[PBEsol] Al–Sc co-doped polar o-phase HfO₂ (Pca2_1) with Al on 3.12% and Sc on 3.12% of cation sites, compensated by vacancies on 1.56% of O sites, stress-free, one Hf₃₀AlScO₆₃ SQS, most favourable unconstrained ferroelectric reversal path identified in a cell of 32 f.u. (remark: not checked against measurements): barrier height for polarization switching = 55.1 meV per formula unit
[HSE06 on r2SCAN+rVV10 geometries] wurtzite-structure GaN with 8.33% of its cation sites occupied by La, (0001) film, -3% biaxial strain, Ga₄₄La₄N₄₈ SQS cell, homogeneous polarization switching via the h-BN-like structure (remark: not checked against measurements): barrier height for polarization switching = 536.6 meV per formula unit
[r2SCAN] Ce-substituted polar orthorhombic HfO₂ (12.5% of cation sites) with plane-by-plane dopant filling of adjacent cation planes normal to the Pca2_1 c axis, lowest unconstrained ferroelectric switching pathway identified for 32 f.u., Hf₂₈Ce₄O₆₄ supercell, zero external stress (remark: not checked against measurements): barrier height for polarization switching = 45.9 meV per formula unit
[HSE06 on r2SCAN+rVV10 geometries] polar orthorhombic ZrO₂ (space group Pca2₁), (111) film, in-plane biaxial strain -1%, best (lowest) unconstrained path found for reversing P in 32 f.u. (remark: not checked against measurements): barrier height for polarization switching = 40.9 meV per formula unit
[r2SCAN+rVV10] wurtzite GaN, (0001) film at +1% biaxial strain, uniform polarization reversal through the layered hexagonal structure (remark: not checked against measurements): barrier height for polarization switching = 534.7 meV per formula unit
[LDA] polar orthorhombic HfO₂ (space group Pca2₁), (101) film, biaxial strain ε = -1%, uniform switching, tetragonal pathway (remark: not checked against measurements): barrier height for polarization switching = 83.9 meV per formula unit, c-axis spontaneous polarization, half the polarization change on switching = 58.9 μC/cm²
[HSE06 on r2SCAN+rVV10 geometries] polar orthorhombic HfO₂ (space group 29) with cation-site Sm at 12.5% and compensating O vacancies on 3.12% of the O sublattice, no applied stress, Hf₂₈Sm₄O₆₂ quasirandom supercell (one configuration), homogeneous reversal via polar-spacer layer interchange (remark: not checked against measurements): barrier height for polarization switching = 47.2 meV per formula unit
[LDA] Lu- and Ta-codoped o-ZrO₂ (Pca2₁), Lu at 6.25% and Ta at 6.25% of the cation sublattice, stress-free, single Zr₂₈Lu₂Ta₂O₆₄ special quasirandom structure, collective polarization reversal through the nonpolar tetragonal intermediate (remark: not checked against measurements; probably an upper bound): barrier height for polarization switching = 37.5 meV per formula unit
[r2SCAN+rVV10] polar orthorhombic (Pca21) Hf0.5Zr0.5O2 with Sc on 6.25% of the cation sites and compensating vacancies on 1.56% of the O sites, (001) film at +1% biaxial strain, one quasi-random Hf15Zr15Sc2O63 cell, uniform polarization reversal through the tetragonal structure (remark: not checked against measurements): barrier height for polarization switching = 49.7 meV per formula unit, energy of the polarization-reversed state with respect to the starting state, for a fixed dopant arrangement = 6.4 meV per formula unit, c-axis spontaneous polarization, half the polarization change on switching = 46.9 μC/cm²
[LDA] wurtzite-structure ZnO with 33.3% of its cation sites occupied by Be, stress-free, one Zn₃₂Be₁₆O₄₈ SQS, most favourable unconstrained ferroelectric reversal path identified in a cell of 48 f.u. (remark: not checked against measurements): barrier height for polarization switching = 59.7 meV per formula unit
[HSE06 on r2SCAN+rVV10 geometries] wurtzite GaN with Sc on 25% of the cation sites, (0001) film at -1% biaxial strain, one quasi-random Ga36Sc12N48 cell, uniform polarization reversal through the layered hexagonal structure (remark: not checked against measurements): barrier height for polarization switching = 448.3 meV per formula unit
[HSE06 on r2SCAN+rVV10 geometries] wurtzite-structure Al₀.₆₇Sc₀.₃₃N with 16.7% of its cation sites occupied by La, (0001) film, +2% biaxial strain, Al₂₄Sc₁₆La₈N₄₈ SQS cell, homogeneous polarization switching via the h-BN-like structure (remark: not checked against measurements): barrier height for polarization switching = 179.7 meV per formula unit